- antipolar orthorhombic (Pbca) HfO2 with Zr on 50% of the cation sites, with the dopants filling adjacent cation planes in turn, normal to the polar phase's a axis, no external stress, supercell composition Hf16Zr16O64: r2SCAN (remark: not checked against measurements) energy relative to the polar orthorhombic Pca2_1 phase -13.3 meV per formula unit
- the reaction N2H4* + F* → NH2NH* + HF* on Ir(111) precovered with 11.6 F per nm², 1.03 nm² cell: RPBE//rev-vdW-DF2 ETS(covered) − ETS(clean), both relative to the gas phase -1.05 eV
- gaseous nacnac⁺, singlet, rearranged, cation of: the neutral radical of the N,N'-dimethyl-2,4-pentanediiminato ligand: ωB97X-D3(BJ) zero-point energy 5.369 eV
- reaction MoO2H(g) + e⁻ → Mo(O)H⁺(g) + O(g) + 2e⁻: PBE0-D3(BJ)//ωB97X-D3(BJ) (remark: not checked against measurements) minimum energy thermochemically required for the reaction at 0 K 14.20 eV
- clean Rh(111), N atom (in C6H14NSi; bonded to 2 C and Si) of reacted SiH3(NiPr2) (split into C6H14NSi (on Rh) and 3 × H (on Rh)), coverage 1.01 × 10¹⁴ cm⁻²: r²SCAN on r²SCAN+rVV10 geometries (remark: other products may be lower) ground-state Bader charge of N -1.57 e, N Bader charge (core-hole state, incl. hole charge) -1.35 e, change in adsorbate Bader electron population from the ground state to the core-hole state (overestimates electron transfer) 0.77
- EtCpH on Ru(10-11), EtCpH: 1-ethylcyclopentadiene: rev-vdW-DF2 smallest bond length between C of the adsorbate and Ru of the surface 2.13 Å, smallest bond length between H of the adsorbate and Ru of the surface 1.98 Å, longest C–C bond in the adsorbed species 1.53 Å, intra-adsorbate C–H bond length 1.15 Å
- 4H-SiC (space group P63mc, No. 186), vacancy–F defect pair (V_Si–F_i), 4H polytype, charge -2, spin 1/2, on the quasi-cubic site of Si, about Cs symmetry, nucleus: Si with 4 C at 1.82 to 1.90 Å, 1.82 Å from the atom with the most spin, mean of 2 alike: r²SCAN on HSE06 geometries spin density integrated over the atom's Voronoi cell 0.001 electrons
- amorphous In-Ga-Zn oxide (In:Ga:Zn = 2:1:1), O atom (bonded to 2 In and 1 Ga; 3.26 Å from the defect) at an O vacancy holding one H (charge +1; as H on metal; the missing O was bonded to 3 In and 1 Zn; nearest metals Zn at 1.9 Å, In at 2.1 Å, In at 2.5 Å, In at 2.6 Å and Zn at 3.5 Å): r2SCAN (remark: not checked against measurements; a learned potential made the glass; without the cell's charged background, about 0.2 eV higher per unit of positive charge; with the core hole its sign may differ) initial-state O 1s binding energy relative to the average for oxygen in the defect-free film -0.14 eV, ΔEB(O 1s, initial state) with respect to the same site in the defect-free cell 0.06 eV